Within transition-state theory on rev-vdW-DF2//r2SCAN+rVV10, HfCl4 adsorbed on a full inhibitor layer of butylamine (bound by BuNH2 → C4H11N*; 1.7 per nm²) on a-Si₃N₄ with 4.3 NH₂/nm² and 4.3 NH/nm² (1.16 nm² cell) (remark: not checked against measurements; one patch of a glass that a learned potential made; the slab has a lower form; with estimated vibrations) is found to have an Arrhenius activation energy E_a,des for desorption of the intact molecule, T = 250 °C of 2.09 eV, a decadic logarithm of the molecular desorption rate constant in s⁻¹ at 150 °C of -6.1, a decadic logarithm of the molecular desorption rate constant in s⁻¹ at 250 °C of -1.3 and a decadic logarithm of the molecular desorption rate constant in s⁻¹ at 350 °C of 1.9.
Within DFT (r2SCAN), D022 Al₃Ta (D022 structure) is found to have a cell length a of 3.8353 Å and a c lattice constant of 8.5044 Å. Experiment gives it a = 3.85 Å (TiAl3 type (DO22)).
h-BN-like bulk Al₀.₆₇Sc₀.₃₃N (layers kept flat) with 12.5% of the cations replaced by Ca and 4.17% of the N atoms removed for charge compensation (stress-free, one quasi-random Al26Sc16Ca6N46 cell) was studied in r2SCAN+rVV10, where its effective coordination number of aluminum equals 4.1, its mean bond length of aluminum atoms equals 1.959 Å, its effective coordination number of scandium equals 4.8, its mean bond length of scandium atoms equals 2.130 Å, its effective coordination number of calcium equals 4.2 and its mean bond length of calcium atoms equals 2.293 Å.
Mg on Ga's site at the perfect screw dislocation in GaAs [F-43m, cubic] (Burgers vector 1/2⟨110⟩, line along ⟨110⟩, core structure: glide set, reconstructed with a double period, one defect per 16.0 Å of line) was studied in DFT (r2SCAN) (remark: this method missed its lab check in Si), where its binding energy to the dislocation (positive = attractive) at a Fermi level 0.14 eV above the VBM equals 0.58 eV and its binding energy to the dislocation (positive = attractive) at a Fermi level 0.79 eV above the VBM equals 0.51 eV.
Within RPBE//r2SCAN+rVV10, the reaction O-H* + O-Ru(C5H5)* → (O)2Ru* + CpH (later ligand exchange; following O-H* + RuCp2 → O-Ru(C5H5)* + CpH; the grafted Ru is bonded to one O and one OH of the surface) on amorphous SiO₂ with 4.1 OH/nm² (1.45 nm² cell) (remark: not checked against measurements; one patch of a glass that a learned potential made) is found to have an E_rxn to the isolated products, best site sampled of 2.58 eV.
the transition state of the gas-phase reaction HfI4 + HOSiH2OSiH2OH → Hf(OSiH2OSiH2OH)I3 + HI (singlet path, step 2 of 2; path: proton relay through the neighboring OH; second reactant: a molecular model of a pair of neighbouring silanols; surface modeled: silica) was studied in ωB97X-D3(BJ), where its Hf–O separation for the bond created by the reaction equals 1.91 Å, its Mayer bond order for the hafnium–oxygen bond established in the course of the reaction equals 1.07, its H–I separation for the bond created by the reaction equals 1.77 Å, its Mayer bond order for the hydrogen–iodine bond established in the course of the reaction equals 0.71, its H–O separation for the bond created by the reaction equals 0.98 Å and its Mayer bond order for the hydrogen–oxygen bond established in the course of the reaction equals 0.88.
Within r2SCAN+rVV10, the etch step *Ga + *OH + HF(g) → *Ga-F + H2O(g) (HF turning OH into H2O, with its F going to Ga) on amorphous InGaZnO4 with 6.9 OH per nm² (1.16 nm² cell) (remark: not checked against measurements; one patch of a glass that a learned potential made; the surface is metastable, as it has a lower form) is found to have a reactant adsorption energy before reaction (negative means binding) of -0.91 eV, a ΔE_rxn (separated reactants → separated products) of -0.34 eV, a lowest reaction energy found among the sites, separated reactants to separated products of -0.39 eV, an E(adsorbed products) − E(separated reactants) of -1.14 eV and an energy to desorb the gaseous product of 0.80 eV.
Within transition-state theory on r2SCAN+rVV10, the reaction benzotriazole → C6H4N3* + H* (by N-H scission) on amorphous Al₂O₃ with 7.2 OH/nm² (1.11 nm² cell, gas at 10 Pa) (remark: this method missed its lab check on sticking probabilities; a higher saddle may lie on the way; includes a surface proton's move; one patch of a glass that a learned potential made; other bonds change too; the slab has a lower form; with estimated vibrations) is found to have a base-10 logarithm of the Arrhenius A factor for reaction from the adsorbed precursor state in s⁻¹ at 250 °C of 12.3 and a base-10 logarithm of the unimolecular rate constant from the adsorbed state in s⁻¹ at 250 °C of 7.7.
Within DD-PBE0 on HSE06 geometries, a pair made of F at the O position and Cu at the Zn position in ZnO (charge +1, spin 1/2, about Cs symmetry, nucleus: O with 1 Cu at 1.87 Å and 3 Zn at 1.97 to 2.01 Å, 1.87 Å from the atom with the most spin, mean of 2 alike) is found to have an a_iso(¹⁷O) of -13.5 MHz, a ¹⁷O anisotropic hfi parameter (A∥ − a)/2 of -12.0 MHz, a ¹⁷O quadrupole coupling constant of -1.06 MHz and a ∫(ρ↑ − ρ↓) dV over the atom's Voronoi cell of 0.065 electrons.
Within r2SCAN on r2SCAN+rVV10 geometries, a substrate-free HfO₂ film with a thickness of 8 cation layers, cut parallel to the (011) plane of the polar Pca21 crystal (polar axis c, with 1 × (NH2⁻ added on the positive face and H⁺ added on the negative face) per 37 Å² cell) (remark: not checked against measurements) is found to have a surface energy σ (mean of both faces, relative to the crystal and free NH3 at 0 K) of 1.38 J m⁻², an E_rel w.r.t. monoclinic P21/c bulk and NH₃(g) at 0 K of 462.7 meV per cation and a parent-crystal ΔE vs. bulk monoclinic (P21/c) of 61.7 meV per cation.
CH₃CCHCCH₃* → CH₃CCHCCH₂* + H* on the Al-terminated θ-CuAl₂(001) surface was studied in r2SCAN+rVV10//rev-vdW-DF2 (remark: the same calculation in rev-vdW-DF2 missed its lab check), where its transition-state energy relative to the adsorbed reactant equals 1.11 eV.
Ge-Ge scission by OH⁻(aq) (Ge model cluster: GeH(GeH₃)F-GeH₃) (3 further explicit waters, etchant at 1 mol/L, associative path) was studied in ωB97M-V/SMD//B3LYP-D4 (remark: this method missed its lab check; ωB97M-V's barriers for Ge and SiGe are far above those from measured etch rates), where its gas-phase electronic term ΔE‡_gas of the Gibbs energy of activation at 25 °C equals 87.6 kJ/mol, its continuum solvation contribution to the Gibbs energy of activation at 25 °C equals 16.3 kJ/mol, its vibrational zero-point term in the activation Gibbs energy at T = 25 °C equals -17.0 kJ/mol, its thermal enthalpy contribution to the Gibbs free energy of activation at 25 °C equals -1.2 kJ/mol and its contribution of the entropy of activation to ΔG‡ at 25 °C (−TΔS‡) equals 0.4 kJ/mol.